1. SiH(CH3)3* → Si(CH3)3* + H* on Mo(110) precovered with 5.3 I/nm², 1.12 nm² cell: RPBE//rev-vdW-DF2 (remark: the reactant is unbound in this method, so this means little) activation barrier from the adsorbed reactant 1.73 eV
2. reaction Rh(hfac)(CO)2* → Rh(hfac)(CO)* + CO* on Rh(111) precovered with 4.5 C2H5 per nm², 1.57 nm² cell, hfac: hexafluoroacetylacetonate: RPBE//rev-vdW-DF2 (remark: the reactant is unbound in this method, so this means little) activation barrier from the adsorbed reactant 0.27 eV